Calculated properties

crystal  symmetry  functional  result
Y$_2$Pd$_2$O$_7$  Fd$\bar{3}$m  r2SCAN  density 6.40 g/cm³; energy above competing phases -116 meV/atom; cohesive energy 5.44 eV/atom
ordered Sn$_{0.75}$Ge$_{0.25}$  P$\bar{4}$m2  r2SCAN  density 5.55 g/cm³; energy above competing phases 38 meV/atom; states at Fermi level 0.04 per eV per atom
BaHgSn  P63/mmc  r2SCAN  density 7.38 g/cm³; energy above competing phases -28 meV/atom; cohesive energy 2.62 eV/atom; states at Fermi level 0.07 per eV per atom
TiV$_2$Cu  P4/nmm  r2SCAN  density 6.35 g/cm³; energy above competing phases 8 meV/atom; cohesive energy 4.54 eV/atom; states at Fermi level 1.13 per eV per atom